First-principles data

* gaseous OBr2⁺, doublet, cation of: oxygen dibromide: ωB97X-D3(BJ) Hirshfeld charge on the O atom 0.01 e, Hirshfeld charge on each Br atom 0.49 e, Hirshfeld spin population on the O atom 0.40, Hirshfeld spin population on each Br atom 0.30
* gaseous PhOMe⁻, doublet, in loosely held pieces, anion of: anisole: ωB97X-D3(BJ) (remark: the ion is at best metastable) Hirshfeld charge on the O atom -0.41 e, Hirshfeld spin population on the O atom 0.00
* gaseous cyclohexanone: ωB97X-D3(BJ) Hirshfeld charge on the O atom -0.27 e, Hirshfeld charge on the C atom that bears no H 0.15 e, least positive Hirshfeld charge on one CH2 group 0.02 e, most positive Hirshfeld charge on one CH2 group 0.03 e
* gaseous i-C3F7OCH3⁻, doublet, in loosely held pieces, anion of: heptafluoroisopropyl methyl ether: ωB97X-D3(BJ) Hirshfeld charge on the O atom -0.41 e, least positive Hirshfeld charge on one F atom -0.21 e, most positive Hirshfeld charge on one F atom -0.10 e, Hirshfeld spin population on the O atom 0.00, Hirshfeld spin population on each F atom 0.00
* gaseous n-C3F7OCH3⁻, doublet, in loosely held pieces, anion of: heptafluoropropyl methyl ether: ωB97X-D3(BJ) Hirshfeld charge on the O atom -0.41 e, least positive Hirshfeld charge on one F atom -0.20 e, most positive Hirshfeld charge on one F atom -0.08 e, Hirshfeld spin population on the O atom 0.00, Hirshfeld spin population on each F atom 0.00
* gaseous HNCO⁻, doublet, anion of: isocyanic acid: ωB97X-D3(BJ) (remark: the ion is at best metastable) Hirshfeld charge on the O atom -0.41 e, Hirshfeld charge on the C atom -0.16 e, Hirshfeld charge on the NH group -0.43 e, Hirshfeld spin population on the O atom 0.23, Hirshfeld spin population on the C atom 0.57, Hirshfeld spin population on the NH group 0.20
* gaseous OPh, name: phenoxyl radical: ωB97X-D3(BJ) Hirshfeld charge on the O atom -0.24 e, Hirshfeld charge on the C atom that bears no H 0.08 e, least positive Hirshfeld charge on one CH group 0.01 e, most positive Hirshfeld charge on one CH group 0.05 e, Hirshfeld spin population on the O atom 0.36, Hirshfeld spin population on the C atom that bears no H 0.02